When Al2LaLuO6 [R32] is calculated with revPBE (remark: doubtful), the harmonic average of the effective mass of holes over crystal directions is 0.955 m₀. We ran BLYP on ScGaAl2N4 [Pm] (remark: doubtful) and found that its harmonic average of the effective mass of holes over crystal directions is 3.617 m₀.